DFT results

compound  space group  functional  formation energy [eV per atom]
CrF6MnRb  Imma  PBE  -2.63